DFT results

Task: estimate the r²SCAN on r²SCAN+rVV10 geometries result for an F atom (in F5Mo; bonded to Mo; accepting 2 H bonds from O) of reacted MoF6 (split into F5MoO (with O from the slab, with no bond to the surface) and F (on Al)) on amorphous Al2O3 surface with OH at an areal density of 7.2 nm⁻² (adsorption density 0.90 nm⁻²) (remark: one small patch, and a learned potential made the glass; the surface is metastable, as it has a lower form; includes a rearrangement of the slab; other products may be lower).
Answer: ground-state QTAIM charge of F -0.77 e, QTAIM charge of F in the presence of the core hole, including the hole's charge -0.02 e and gain in QTAIM electron population of the adsorbate due to the core hole (exaggerates the charge transfer) 0.25